DFT results

Compound & Symmetry & Case & Method & Remark & Isotropic ⁷³Ge hyperfine constant [MHz] & Anisotropic ⁷³Ge hyperfine coupling constant b (A∥ = a + 2b) [MHz] \\
\hline
diamond-cubic Ge & No. 227 & ($\mathrm{Sb_{Ge}}$–$\mathrm{V_{Ge}}$) defect complex, at the measured lattice, charge -2, spin 1/2, about Cs symmetry, nucleus: Ge with 4 Ge at 2.46 to 2.52 Å, 4.46 Å from the atom with the most spin, mean of 2 alike & HSE06 & probably depends on the cell's size; the isotropic part lacks core polarization & -4.84 & -0.80 \\